r2SCAN meta-GGA gives rhombohedral AlGa2Tl2Sb5 (No. 160) a unit cell dimension a of 4.496 Å, a cell length c of 55.26 Å, a crystal density of 6.098 g/cm³ and a ⟨dNN⟩ of 2.706 Å.

r2SCAN meta-GGA gives cubic In2MgCa (No. 225) a unit cell dimension a of 7.391 Å, a crystal density of 4.838 g/cm³ and a ⟨dNN⟩ of 3.200 Å.

DFT (PBEsol) predicts that tetragonal TiSiO4 (No. 82) has a unit cell dimension a of 5.591 Å, a cell length c of 7.908 Å, a crystal density of 1.880 g/cm³, a ⟨dNN⟩ of 1.655 Å, a shortest O nearest-neighbour distance of 1.627 Å and a longest O bond length in the first coordination shell of 1.797 Å.

HSE06 hybrid DFT predicts that half-Heusler TiIrAs (F-43m) (at 2 GPa) has a unit cell dimension a of 5.857 Å, a crystal density of 10.41 g/cm³ and a ⟨dNN⟩ of 2.536 Å.

r2SCAN meta-GGA gives TiTaNi2Al4 (Pmm2) (-2% uniaxial strain along [001]) a unit cell dimension a of 2.929 Å, a b-axis length of 4.362 Å, a cell length c of 8.893 Å, a crystal density of 6.637 g/cm³, a ⟨dNN⟩ of 2.534 Å and a shortest Ni nearest-neighbour distance of 2.420 Å.

r2SCAN meta-GGA predicts that rhombohedral GaW2C (No. 160) has a unit cell dimension a of 2.995 Å, a cell length c of 20.22 Å, a crystal density of 14.26 g/cm³, a ⟨dNN⟩ of 2.279 Å, a shortest Ga nearest-neighbour distance of 2.731 Å and a longest Ga bond length in the first coordination shell of 2.995 Å.

r2SCAN meta-GGA predicts that monoclinic PbSnNb10 (No. 12) (uniaxial [100] strain of -2.25%) has a unit cell dimension a of 9.092 Å, a b-axis length of 7.045 Å, a cell length c of 7.321 Å, a crystal density of 9.350 g/cm³, a ⟨dNN⟩ of 2.861 Å and a shortest Nb nearest-neighbour distance of 2.852 Å.

HSE06+D3 predicts that trigonal InSiTe3 (No. 162) (uniaxial [1-100] strain of -1.6%) has a unit cell dimension a of 6.974 Å, a cell length c of 7.323 Å, a crystal density of 5.604 g/cm³, a ⟨dNN⟩ of 2.554 Å, a shortest In nearest-neighbour distance of 2.975 Å and a longest In bond length in the first coordination shell of 3.009 Å.